Calculated properties

Formula  Space group  Functional  Remark  Result
P42/mnm MgF2(100) on I4/mmm Na4OI2(001)  -  r2SCAN+rVV10  -  ideal work of separation (W$_{sep}$) 0.437 J/m^2; shortest interfacial contact distance 2.28 Å; interfacial dipole energy 0.859 eV
BaSnO$_3$ (100) on AgAlO$_2$ (10$\bar{1}$0), lattice match 2  -  r2SCAN+rVV10 with HSE06 band edges  -  valence band offset (film relative to the substrate) -0.932 eV; conduction band offset (film relative to the substrate) -1.22 eV
Ag (100)/Li$_3$Sb (100)  -  r2SCAN+rVV10  this method failed a lab check: work of separation  ideal work of separation (W$_{sep}$) 1.33 J/m^2
ScAlN$_2$ (010) [wurtzite (10-10)]/rhombohedral Al$_2$O$_3$ (01$\bar{1}$2)  -  r2SCAN+rVV10  -  ideal work of separation (W$_{sep}$) 2.22 J/m^2; shortest interfacial contact distance 2.05 Å; interfacial dipole energy -1.68 eV
Pnma CaTiO3(010) on I41/amd TiO2(101), fit 3  -  r2SCAN+rVV10  -  ideal work of separation (W$_{sep}$) 1.21 J/m^2; shortest interfacial contact distance 1.75 Å; interfacial dipole energy -2.06 eV
CdSe/Mg$_{0.6875}$Zn$_{0.3125}$Te interface on a (001) ZnTe substrate  -  HSE06 with spin–orbit coupling  -  conduction band offset (second layer relative to the first layer) 1.62 eV; valence band offset (first layer relative to the second layer) -0.384 eV; theoretical bandgap of the first layer 1.38 eV; theoretical bandgap of the second layer 2.62 eV
Pm-3m BaZrO3(100) on Amm2 BaTiO3(100)  -  r2SCAN+rVV10  -  ideal work of separation (W$_{sep}$) 2.90 J/m^2; shortest interfacial contact distance 1.97 Å; interfacial dipole energy -3.27 eV
TaSb$_2$ (001)/monoclinic HfO$_2$ (11$\bar{1}$)  -  r2SCAN+rVV10  -  shortest interfacial contact distance 2.09 Å; interfacial dipole energy -0.0563 eV
CoSi$_2$ (110)/NiSb (10$\bar{1}$0)  -  r2SCAN+rVV10  -  ideal work of separation (W$_{sep}$) 1.84 J/m^2; shortest interfacial contact distance 2.51 Å; contact potential difference V$_{CPD}$ 0.293 eV
TiO (20$\bar{1}$)/SrS (100), lattice match 2  -  r2SCAN+rVV10  this method failed a lab check: work of separation  ideal work of separation (W$_{sep}$) 0.700 J/m^2
Ti$_2$AlC (0001)/ZnSb$_2$O$_6$ (101)  -  r2SCAN+rVV10  this method failed a lab check: work of separation  ideal work of separation (W$_{sep}$) 5.14 J/m^2
LaY2BiTa2O12  P2/c  DD-RSH-CAM with spin-orbit coupling  -  theoretical DD-RSH-CAM direct–fundamental gap difference E$_g$,dir − E$_g$ 0.00 eV